## aqueous [WOF2(OH)2]⁻, distorted trigonal bipyramidal, doublet
ωB97M-V/SMD//B3LYP-D4 with no outer waters results
lowest W–F bond order (Wiberg): 0.55
max. WBI(W–F): 0.56
Wiberg bond index between tungsten and the oxo oxygen: 1.71
W-OH bond order (Wiberg): 0.72